Computed values

Ta₄N₅ in I4/m | r2SCAN | rigidity modulus: 181 GPa | Young's modulus (Y): 455 GPa
Na₅Ca₂LaN₂ in R3̄m | vdW-DF-cx | total magnetic moment per atom: 0.0 μB/atom